Simulation summary

[r2SCAN+rVV10] monoclinic BiBaPo3 [P21/m], treated as non-magnetic: heat of formation = -0.8 eV/atom
[HSE06 hybrid DFT] scheelite-type YAsO4: heat of formation = -2.5 eV/atom
[r2SCAN meta-GGA] hexagonal Sn5Rh6B2 [P-62m]: heat of formation = -0.5 eV/atom
[r2SCAN+rVV10] rhombohedral MgSeCl6 [R-3]: heat of formation = -1.0 eV/atom
[HSE06+D3] trigonal Ba3H4S5 [P-3m1]: heat of formation = -1.3 eV/atom
[r2SCAN+rVV10] triclinic Zn2Se3O7 [P1]: heat of formation = -1.1 eV/atom
[r2SCAN+rVV10] Cs2SrMgBr6 [P-3m1]: heat of formation = -2.1 eV/atom
[r2SCAN+rVV10] hexagonal Rh3YSi2 [P6/mmm]: heat of formation = -1.1 eV/atom
[r2SCAN meta-GGA] monoclinic B4P4N4Se3 [Cm]: heat of formation = -0.8 eV/atom
[r2SCAN meta-GGA] LiLa4Y [P63/mmc]: heat of formation = 0.0 eV/atom
[r2SCAN meta-GGA] orthorhombic CaNH [Pmmn]: heat of formation = -0.9 eV/atom
[r2SCAN+rVV10] monoclinic WHgO4 [C2/c]: heat of formation = -1.7 eV/atom [measured: formation enthalpy = -937 kJ/mol (298 K)]
[r2SCAN+rVV10] monoclinic ZrBi2S5 [C2/m]: heat of formation = -0.9 eV/atom
[r2SCAN meta-GGA] UZr3C4 [Pm-3m]: heat of formation = -0.8 eV/atom
[r2SCAN meta-GGA] trigonal WScErO6 [P312]: heat of formation = -3.2 eV/atom
[r2SCAN meta-GGA] cubic In4Pd [Im-3m]: heat of formation = -0.2 eV/atom